Simulation summary

Calculations on the (001) surface of NaCl-type HfC (film thickness 9.3 Å) with DFT-PBEsol yield a surface energy γ of 1.98 J/m2. Experiment gives HfC (phase not stated) a mean surface energy of 1.825 J/m² (1773 K, multiphase equilibrium).

Calculations on the (100) surface of AgCuS (space group Cmcm) (7.8 Å film) with PET-OMat-S (machine-learned potential) yield a surface energy γ of 0.13 J/m2.

With DFT-PBEsol, we obtain for the (110) surface of MnZn (space group Pm-3m) (10.4 Å film) a surface energy γ of 1.87 J/m2.

With SevenNet-l3i5 (machine-learned potential), we obtain for the (10-10) surface of Ru (film thickness 11.6 Å) a surface energy γ of 2.84 J/m2.

Calculations on the (010) surface of AgW3Ta (space group Cm) (film thickness 4.6 Å) with PET-OMAD-S (machine-learned potential) yield a surface energy γ of 2.47 J/m2.

With DFT-PBE, we obtain for the (110) surface of ScYN2 (space group P4/mmm) (film thickness 21.3 Å) a surface energy γ of 0.90 J/m2.

With DFT-PBE, we obtain for the (10-11) surface of ilmenite-type NbLiO3 (film thickness 8.7 Å) a surface energy γ of 0.63 J/m2.

With DFT-PBEsol, we obtain for the (010) surface of In4AuPdSb4 (space group C222) (film thickness 11.8 Å) a surface energy γ of 0.41 J/m2.

With DFT-r2SCAN, we obtain for the (11-20) surface of Hg2Zn3S5 (space group R3m) (5.9 Å film) a surface energy γ of 0.36 J/m2.

With PW91, we obtain for the (100) surface of ZrO2 (space group P42/nmc) (5.4 Å film) (remark: doubtful: it includes the strain energy of another functional's geometry) a surface energy γ of 1.65 J/m2. Experimentally, ZrO2 (tetragonal, P42/nmc) has a mean surface energy of 0.9 J/m² (powder, nanostructure, surface enthalpy, nanocrystalline, area from XRD crystallite size, oxide melt solution calorimetry).

With TPSS, we obtain for the (110) surface of zinc-blende AlP (film thickness 9.6 Å) (remark: doubtful: it includes the strain energy of another functional's geometry) a surface energy γ of 0.93 J/m2.

Calculations on the (11-20) surface of MgAl2Si2 (space group P-3m1) (6.1 Å film) with DFT-PBEsol yield a surface energy γ of 1.03 J/m2.

With SevenNet-0 (machine-learned potential), we obtain for the (010) surface of W2TaTi (space group Cmm2) (film thickness 9.0 Å) a surface energy γ of 2.57 J/m2.

Calculations on the (100) surface of tetragonal rutile VO2 (film thickness 9.1 Å) with DFT-PBEsol yield a surface energy γ of 0.71 J/m2.

With DFT-PBEsol, we obtain for the (110) surface of NaI (space group Fm-3m) (11.3 Å film) a surface energy γ of 0.23 J/m2.

With SevenNet-l3i5 (machine-learned potential), we obtain for the (001) surface of gamma-SnF2 (space group P4_12_12) (film thickness 8.2 Å) a surface energy γ of 0.05 J/m2.